Calculated properties

compound & space group & system & theory & remark & result \\
\hline
Zr7C2N5 & C2/m & neutral zirconium vacancy defect (Vac(Zr)) (site 4 of 4), 42-atom cell, μ_i = μ_i(pure element) & SevenNet-l3i5 (machine-learned potential) & - & E_f 6.56 eV \\
CuAl2Se4 & P-42m & antimony-for-selenium substitution (Sb(Se)), on 1 of 16 sublattice sites & r²SCAN+SOC & - & density of electronic states g(E) within roughly 0.4 eV on either side of the Fermi level 0.470 states/eV per atom \\
Heusler VNi2Ga & - & (110) surface, d_slab = 8.1 Å & DFT-LDA & - & workfunction 4.84 eV \\
ScTaRuFe & F-43m & (110) surface, d_slab = 4.4 Å & DFT-LDA & - & workfunction 4.24 eV \\
PoGa2Se4 & I4/m & - & PET-MAD-S 1.6 (machine-learned potential) & - & G_Hill 19.07 GPa; Young's modulus E in the Hill approximation 44.67 GPa; C11 45.55 GPa; C12 -0.65 GPa; C13 12.69 GPa; C33 76.23 GPa \\
BaLa2Co & R3m & ruthenium-for-cobalt substitution (Ru(Co)), on 1 of 7 sublattice sites & WC & doubtful: it includes the strain energy of another functional's geometry & substitutional energy -0.68 eV \\
Ti4Mo3 & Cm & - & r²SCAN+SOC & - & density of electronic states g(E) within roughly 0.2 eV on either side of the Fermi level 1.085 states/eV per atom \\
Cu3PS4 & Pmn21 & I substituting for S (site 2 of 3), 3.12% I & r²SCAN & - & net magnetic moment of the simulation cell (spin only) 1 Bohr magnetons; maximum site-projected spin moment 0.210 Bohr magnetons \\
ZrReSe4 & - & ultrathin sheet & GGA-PBEsol & - & workfunction 5.27 eV \\
W3RuIr2 & P4/mmm & (101) surface, 8.0 Å film & TM & - & density of electronic states g(E) within roughly 0.2 eV on either side of the Fermi level 0.934 states/eV per atom \\
Ba3SrAg & Pm-3m & - & GGA-PBEsol & - & E_f -0.04 eV per atom \\
RbKN4 & C2/m & (010) surface, 4.4 Å film & DFT-LDA & - & density of electronic states g(E) within roughly 0.2 eV on either side of the Fermi level 0.816 states/eV per atom \\
Zr4AuAg & P4/mmm & (101) surface, 12.5 Å film & r²SCAN+rVV10+SOC & - & density of electronic states g(E) within roughly 0.2 eV on either side of the Fermi level 0.769 states/eV per atom \\
TaNb3Mo4 & P2/m & - & HSE & - & theoretical energy gap 0.00 eV \\
Ca3Sn & P63/m & (10-10) surface, d_slab = 12.4 Å & r²SCAN & - & workfunction 2.64 eV \\
Cd6SSe5 & Cmmm & (100) surface, d_slab = 8.4 Å & DFT-LDA & - & theoretical energy gap 0.00 eV \\
CsCl-type YbIr & - & (110) surface, d_slab = 13.9 Å & PET-OMat-S (machine-learned potential) & - & surface energy per unit area 1.41 J/m^2 \\
Fe4Al3B2 & P4/mmm & silicon-for-aluminum substitution (Si(Al)) (next to 2 Al, 4 B and 8 Fe), on 1 of 12 sublattice sites & HSE & doubtful: it includes the strain energy of another functional's geometry & substitutional energy -0.01 eV \\
V2ReMoS8 & Pmm2 & neutral S vacancy (next to 2 Re and 1 V), 24-atom cell & r²SCAN+rVV10 & - & density of electronic states g(E) within roughly 0.4 eV on either side of the Fermi level 0.369 states/eV per atom \\
Ba2Mn2As2O & C2/m & neutral arsenic vacancy defect (Vac(As)), simulation box of 28 atoms & r²SCAN & - & avg. 1NN radial relaxation around the defect (+ outward, − inward) -0.137 angstrom; largest host-atom relaxation distance 0.243 angstrom \\
SrSbS2I & P21/m & (010) surface, d_slab = 7.9 Å & GGA-PBEsol & - & surface energy per unit area 0.29 J/m^2 \\
barium chromate & I41/amd & (110) surface, d_slab = 8.3 Å & AM05 & - & conduction band minimum below the vacuum level 3.86 eV \\
tribarium tungstate & C2/m & arsenic-for-oxygen substitution (As(O)) (3-fold site), on 1 of 24 sublattice sites & r²SCAN & - & lattice parameter a 10.38 angstrom; b-axis lattice constant 6.010 angstrom; c 6.572 angstrom; avg. dopant–NN distance 2.768 angstrom; volume change per atom 4.897 % \\
GeSi4C2 & Cm & neutral germanium self-interstitial (Ge(i)), 42-atom cell, μ_i = μ_i(pure element) & r²SCAN & - & E_f 2.84 eV \\